Simulation summary

* wurtzite aluminum arsenide: GGA-PBEsol lattice parameter a 4.009 Å, length of lattice vector c 6.588 Å, ρ 3.691 g cm⁻³, average nearest-neighbor distance ⟨dNN⟩ 2.458 Å; vs lab value: AlAs (zincblende, F-43m): density 3.76 g/cm³ (calculated from lattice parameter)
* GaIn2ScO6 (space group P-6m2), pressurized to 6 GPa: PET-OMat-S (machine-learned potential) volume 12.2 Å^3/atom
* CuCNSe (space group R3m), at the lattice parameters of CuCNS: PBE+D3 hole effective mass (harmonic mean over directions) 0.404 m₀
* GeSn3O8 (space group P-4m2): GGA-PBEsol me* 0.22 m₀
* RbCs3Cl4 (space group Cmmm), under biaxial strain of +2% in the (001) plane: GGA-PBE maximum first-shell bond length around rubidium 3.587 Å, lattice strain perpendicular to the (001) planes -0.543 %
* cubic magnesium stannide, pressurized to 2 GPa: MACE-MPA-0 (machine-learned potential) lowest optical phonon frequency at Γ (imaginary shown as negative) 203.4 cm⁻¹
* Pt2WS6, freestanding sheet: GGA-PBEsol E_vac − EF 4.99 eV
* NiKNaF4 (space group I4mm), ε_biax = +2.4% in the (001) plane, all other strains zero: LDA+U net magnetic moment μ 0.29 Bohr magnetons per atom
* ZnCl2 (zinc chloride) (space group R-3m), pressurized to 1 GPa: GW (G0W0@PBEsol) computed smallest direct gap 6.367 eV
* Cu7InO4 (space group C2/m), under biaxial strain of -1% in the (001) plane: r²SCAN computed energy band gap 0.46 eV
* Li3InAs2Mo2O14 (space group P-1): DFT-LDA (remark: doubtful: it includes the strain energy of another functional's geometry) ΔEf -2.02 eV/atom
* AlScYN3 (space group C2/m): GGA-PBEsol (remark: doubtful: it includes the strain energy of another functional's geometry) ΔEf -1.58 eV/atom